Simulation summary

With HSE06@PBE, we obtain for ordered Ga0.2Al0.8Sb (I-4) a calculated band gap of 1.54 eV. In the lab, Ga0.2Al0.8Sb (alloy, F-43m) shows a band gap of 1.49 eV (300 K, cast ingot, p-type 8.6e17 to 2.8e18 cm-3, optical).

With SevenNet-0 (machine-learned potential), we obtain for BaTiCO (P3m1) (remark: doubtful: it relaxed to a cell whose proportions differ from the given one's by over 8%) a Voigt–Reuss–Hill shear modulus of 24.65 GPa, a VRH Young's modulus of 67.48 GPa, an elastic stiffness c11 of 93.05 GPa, an elastic stiffness c12 of 64.38 GPa, an elastic stiffness c13 of 72.54 GPa and an elastic stiffness c33 of 230.3 GPa.

With LDA, we obtain for a two-dimensional (2D) nanosheet of gallium monophosphide (at the lattice parameters of GaAs) an E_vac − E_VBM of 5.56 eV.

Calculations on Pt10In2CS (Pmmm) (at 6 GPa) with PET-MAD-S 1.6 (machine-learned potential) yield an average volume per atom of 14.9 Å³ per atom.